First-principles data

Yb(IO3)3·2H2O (space group P-1); r²SCAN+rVV10; elastic constant C24: 3.7 GPa; elastic constant C25: 1.7 GPa; elastic constant C26: 4.2 GPa; elastic constant C34: -8.9 GPa; elastic constant C35: 5.3 GPa; elastic constant C36: -3.7 GPa
Ba8IrPd3 (space group C222); r2SCAN; shear modulus G: 7.8 GPa; Young modulus: 20.1 GPa; lateral contraction ratio ν: 0.28; ρ: 4.92 g/cc; bulk modulus B: 15.1 GPa; elastic anisotropy index Aᵁ: 0.11